{"compound": "gaseous GeOBr", "system": "name: bromooxogermanium", "method": "binary-encounter-Bethe (BEB) theory on G0W0 levels//ωB97X-D3(BJ)", "remark": "not checked against measurements", "total ionization cross section at an incident electron energy of 100 eV [Å²]": 8.58, "total ionization cross section at an incident electron energy of 200 eV [Å²]": 6.66, "total ionization cross section at an incident electron energy of 500 eV [Å²]": 3.84, "total ionization cross section at an incident electron energy of 1000 eV [Å²]": 2.31}
{"compound": "F-covered Si(111) at 1.3 F atoms/nm², starting from the clean (2×2) reconstruction with adatoms and rest atoms", "system": "surface area of 1.53 nm² per cell", "method": "rev-vdW-DF2//r2SCAN+rVV10", "remark": "r2SCAN+rVV10 missed its lab check on level shifts", "vacuum level shift relative to the unmodified surface, referenced to the electrostatic potential deep in the slab [eV]": 0.24}
{"compound": "cubic diindium trioxide", "system": "complex of In-site W and O-site N (W_In–N_O), charge +2, C1 symmetry, local vibrational mode: the 2nd highest of 6, mostly of atoms other than the defect's N", "method": "r2SCAN meta-GGA", "fractional contribution to the kinetic energy of the mode from one oxygen atom located 2.65 Å from the defect nitrogen": 0.33, "fractional contribution to the kinetic energy of the mode from one oxygen atom located 2.87 Å from the defect nitrogen": 0.21, "fraction of the mode's kinetic energy on a nearby O atom": 0.17, "fraction of the mode's kinetic energy localized on the defect's N atom": 0.05, "fractional contribution to the kinetic energy of the mode from one oxygen atom located 2.73 Å from the defect nitrogen": 0.03, "fraction of the mode's kinetic energy on a W atom 1.80 Å from the defect's N atom": 0.03}
{"compound": "ZrAl₃ (zirconium trialuminide)", "space_group": "I4/mmm, #139", "system": "D0₂₃, shear on the (001) plane in the [010] direction, remaining stress components relaxed to zero", "method": "r2SCAN meta-GGA", "volume strain εV under 1.4% applied shear strain [%]": 0.0, "volume strain εV under 3.5% applied shear strain [%]": 0.1, "volume strain εV under 7% applied shear strain [%]": 0.5, "volume strain εV under 10.5% applied shear strain [%]": 1.0, "volume strain εV under 14% applied shear strain [%]": 1.8, "volume strain εV under 17.5% applied shear strain [%]": 2.7}
{"compound": "gaseous ZnMe(NEtMe)", "system": "name: (ethylmethylamido)(methyl)zinc", "method": "G0W0@ωB97X-D3(BJ)//ωB97X-D3(BJ)", "binding energy of occupied level 1, counted from the highest, with levels of like energy grouped [eV]": 7.7}
{"compound": "Pd(111) surface carrying 7.6 adsorbed fluorine atoms per nm², with no termination before adsorption", "system": "surface area of 0.79 nm² per cell", "method": "r2SCAN+rVV10", "remark": "a rebuilt layer, which a real surface needn't reach; its electronic state is in doubt; r2SCAN+rVV10's magnetism here may be an artefact", "broken back-bond count per simulation cell": 5}
{"compound": "reaction Si2H6* → 2 SiH3* on Si-terminated IrSi(011) (axes b < a < c) precovered with 5.1 F per nm²", "system": "in-plane cell area 1.57 nm²", "method": "RPBE//rev-vdW-DF2", "remark": "only an estimate, as no saddle converged; further bonds break past the saddle", "reverse activation energy relative to the separately adsorbed products [eV]": 2.74}
{"compound": "adsorbed Bi cluster of size n = 5 on Ir(111)", "system": "energetically best mounded or standing shape", "method": "r2SCAN+rVV10", "shortest intracluster Bi–Bi distance [Å]": 3.17, "d_min(Ir_surf) [Å]": 2.68, "Bader net charge on the supported cluster (positive = electron-deficient) [e]": 1.81, "cluster net spin magnetic moment from Hirshfeld analysis [μ_B]": 0.0, "energy to detach the cluster from the support with its shape held frozen (positive if bound) [eV]": 10.49}
{"compound": "the reactant complex of the gas-phase ligand exchange In(CH3)Cl2 + Al(CH3)3 → In(CH3)2Cl + Al(CH3)2Cl", "system": "singlet", "method": "PW6B95-D3(BJ)//ωB97X-D3(BJ)", "remark": "not checked against measurements", "enthalpy at 298 K with respect to the infinitely separated reactants [kJ mol⁻¹]": -31.1}
{"compound": "Ti2CN", "space_group": "I41/amd", "system": "B migration by the interstitial mechanism", "method": "r2SCAN+rVV10 on rescaled r2SCAN geometries", "remark": "not checked against measurements", "migration barrier for 3D diffusion without ZPE correction [eV]": 1.22, "activation energy for three-dimensional migration including r2SCAN zero-point energy [eV]": 1.20}
{"compound": "gas-phase dissociation Sc(NMe2)2(OH)⁻ → Sc(NMe2)(OH) + NMe2⁻", "method": "ωB97M-V//ωB97X-D3(BJ)", "remark": "not checked against measurements", "dissociation energy (T = 0 K) [eV]": 3.40}
{"compound": "NbCl₅ adsorbate on Si-terminated NbSi₂(101̄2) bearing 9.8 H atoms nm⁻²", "system": "in-plane cell area 1.53 nm²", "method": "optB88-vdW//rev-vdW-DF2", "remark": "the same calculation in rev-vdW-DF2 missed its lab check on clean surfaces; the surface itself rearranges; the layer rearranges into a higher form than its reference, and a lower one may exist", "E_ads (negative if bound) [eV]": -1.46}
{"compound": "pristine NiSi(010) in the Pnma setting with b as the smallest lattice parameter", "system": "surface Ni atom (bonded to 4 Si, and to Cl of the adsorbate; 0.2 Å above the adsorbate-free surface's top heavy atom) beside intact adsorbed SiMe2Cl2, surface coverage 0.89 nm⁻²", "method": "r2SCAN ΔSCF on r2SCAN+rVV10 geometries", "remark": "its lab check passed, but had no case like this; the thin slab distorts; the surface is metastable, as it has a lower form; at best metastable, as a reacted form is lower", "ΔBE(Ni 2p3/2) vs. the substrate peak [eV]": -0.87, "Ni 2p3/2 XPS shift due to initial-state effects, measured from the substrate's own peak [eV]": -0.88, "ΔBE_final(Ni 2p3/2) vs. substrate peak [eV]": 0.01}
{"compound": "parallel heterobilayer of MgBr₂ on HfSe₂ with AbC AbC stacking", "system": "site order bottom to top, uppercase = anion, coherently strained layers", "method": "rev-vdW-DF2 with spin-orbit coupling", "remark": "not checked against measurements", "E_VBM(Γ) − E_vac (top side) [eV]": -5.443, "fraction of the VBM probability density in layer 1 from the bottom [%]": 100, "fraction of the VBM probability density in layer 2 from the bottom [%]": 0.00, "conduction band edge at M with respect to the vacuum level above the slab [eV]": -5.017, "wavefunction weight on layer 1 from the bottom at the conduction band edge Ec [%]": 100, "wavefunction weight on layer 2 from the bottom at the conduction band edge Ec [%]": 0.00}
{"compound": "the gas-phase ligand exchange Ti(CH3)2Cl2 + Al(CH3)3 → Ti(CH3)3Cl + Al(CH3)2Cl", "method": "PW6B95-D3(BJ)//ωB97X-D3(BJ)", "remark": "not checked against measurements; a lower saddle may exist", "singlet TS enthalpy at 298 K with respect to the isolated reactants (step 1 of 2) [kJ mol⁻¹]": -31.8}
{"compound": "Ga-vacancy defect near the interface of a pseudomorphically strained Al₀.₅Ga₀.₅N epilayer on GaN(0001)", "system": "interface 1: Ga-polar GaN(0001) against Al₀.₅Ga₀.₅N, site 6.2 Å into GaN with 4 N neighbours", "method": "HISS", "remark": "one site in one model; a metastable level in HSE06; the defect moves or rebonds away from this site; a broken-symmetry spin state; the same calculation in HSE06 missed its lab check", "Et − Ev (+2/+1), GaN [eV]": 0.36}
{"compound": "hydroxylated wurtzite ZnO(0001), with 5.6 bridging OH per nm²", "system": "surface O atom (bonded to 2 H and Zn; donating 2 H bonds to O; 0.6 Å above the adsorbate-free surface's top heavy atom) beside intact adsorbed hexafluoroacetylacetone (enol), coverage 0.92 per nm²", "method": "PBEsol ΔSCF on r2SCAN+rVV10 geometries", "remark": "its lab check passed, but had no case like this; the slab has an unscreened polarization field; the slab's own field lowers the top's lines by roughly 0.2 eV against the substrate's; a bond of the surface opens", "O 1s core-level binding energy (CLBE, from the surface's pre-adsorption vacuum level, aligned to one measured peak) [eV]": 535.72, "ΔBE(O 1s) vs. the substrate peak [eV]": 2.19}
{"compound": "bare molybdenum (211) facet", "system": "removal of one surface atom as Mo(g), surface area of 0.97 nm² per cell", "method": "r2SCAN+rVV10", "remark": "not checked against measurements; an upper bound; its electronic state is in doubt; r2SCAN+rVV10's magnetism here may be an artefact", "energy of removal at the most favourable site found, using surface ligands where any are needed [eV]": 7.00}
{"compound": "reaction Mo(CH3C(CH2)(CH3)N)((CH3)3CN)(N(CH3)2)2* → Mo((CH3)3CN)(N(CH3)2)2* + CH3C(CH2)(CH3)N* on Mo/N-terminated β-Mo2N(001)", "method": "harmonic transition-state theory on RPBE//rev-vdW-DF2", "decadic logarithm of the forward rate coefficient in s⁻¹ at 200 °C": 1.2, "decadic logarithm of the forward rate coefficient in s⁻¹ at 300 °C": 3.2, "decadic logarithm of the forward rate coefficient in s⁻¹ at 400 °C": 4.7, "log10 of the backward rate constant in site⁻¹ s⁻¹ at 300 °C and unit coverages": 0.0}
{"compound": "dimerized diamond(100)-(2×1) surface with a full monolayer of F, one per dimer atom", "system": "etch step (*C)2(*CF)CF + H(g) → (*C)2CHF + *CF• (H• breaking the C-C dimer bond), surface area of 1.01 nm² per cell", "method": "r2SCAN+rVV10", "C-H distance of the newly formed bond in the product [Å]": 1.06}
{"compound": "surface step Ru(CO)₅* + O* → Ru(CO)₄* + CO₂* on an Ru(0001) slab carrying 5.0 preadsorbed O atoms per nm²", "system": "in-plane cell area 1.59 nm²", "method": "RPBE//rev-vdW-DF2", "remark": "the barrier may be far too high, as the path may not begin at the reactant's lowest pose; the clean surface was searched harder than the layer; the clean surface's cell may differ in width; the clean surface's value is doubtful", "TS energy shift, covered minus clean surface, gas-referenced [eV]": 2.30}
{"compound": "SH/H co-terminated Ge(100)-(2×1), one of each per dimer, SH aligned on one side of the row", "system": "recoil ejection of GeH from the surface, GeH group with 3 Ge–Ge bonds to the solid and its Ge at 2.34 Å below the outermost atom, launched as a whole with 7.901 eV along the outward normal, 1.28 nm² surface cell, T = 0 K, single trajectory", "method": "r2SCAN molecular dynamics", "normal kinetic energy of GeH at 126.38 fs [eV]": 1.20, "normal kinetic energy of GeH at 156.99 fs [eV]": 0.93, "normal kinetic energy of GeH at 190.96 fs [eV]": 0.72, "normal kinetic energy of GeH at 228.43 fs [eV]": 0.63}
{"compound": "hydroxylated (0001) surface of hexagonal La₂O₃ with 10.0 OH groups per nm²", "system": "surface O atom (bonded to 3 La, and to Al of the adsorbate; 0.7 Å below the adsorbate-free surface's top heavy atom) beside the adsorbed product of the step O-H* + AlMe2Cl → O-AlMeCl* + CH4, surface coverage 0.83 nm⁻²", "method": "PBEsol ΔSCF on r2SCAN+rVV10 geometries", "remark": "its lab check passed, but had no case like this; one of several forms of this termination; the surface is metastable, as it has a lower form; the substrate's O line converged slowly; the product may have lower forms; a little less sure, as it converged slowly", "ΔBE(O 1s) vs. the substrate peak [eV]": 0.72}
{"compound": "the first transition state in the aqueous cleavage of the Si-O bond of Si-OH at a bridgehead of the cage Si(OSiH2O)3SiH (a cluster model of SiO2) by OH⁻", "system": "3 further explicit waters, etchant at 1 mol/L, associative path; at this point: Si-O forms and H transfer", "method": "B3LYP-D4/C-PCM", "r(Si–O_leaving) [Å]": 1.632, "imaginary frequency magnitude [cm-1]": 188, "r(Si–O, forming) [Å]": 2.488, "angle between the forming bond and the leaving-group bond [°]": 75}